Q: What does r2SCAN+rVV10 give for the band of the umbrella of CH3 bonded to N (2 modes per cell) at the reacting site after the step O-H* + O-Hf(NEtMe)3* → (O)2Hf(NEtMe)2* + HNEtMe (earlier: Hf(NEtMe)4 binds at O-H and loses NEtMe as HNEtMe) on amorphous SiO2 with 4.1 OH per nm² (1.5 nm² cell) (remark: such values missed their lab check in r2SCAN+rVV10; one small patch, and a learned potential made the glass; the product may have lower forms)?
A: The intensity-weighted mean harmonic frequency is 1443 1/cm.

Task: estimate the r2SCAN+rVV10 result for a gain peak (mostly the antisymmetric stretch of H bonded to two Si) in the infrared difference spectrum (after less before, reacting groups only, field normal to the surface, 20 cm-1 line width) of the step Cl* + H* → HCl(g) (with both atoms from the first of two neighbouring top atoms that aren't dimerised (SiH-Cl and SiH-H); each site atom also has an outer H) on (001) face of silicon (2×1 structure, rest of the surface covered with H) (A_cell = 2.4 nm²) (remark: the product may have lower forms).
Answer: harm. freq. 1585 1/cm

Task: estimate the DFT (PBEsol) result for the band of the Si-N stretch of NH2 bonded to Si (mixed with the motion of the slab's own bonds; 3 modes per cell) at the reacting site before the step N-H* + Hf(OMe)4 → N-Hf(OMe)3* + MeOH on β-Si3N4(0001) with NH2 and NH coverages of 6.0 and 6.0 nm⁻² (A_cell = 1.5 nm²) (remark: such values missed their lab check in r2SCAN+rVV10).
Answer: intensity-weighted mean harmonic frequency 821 1/cm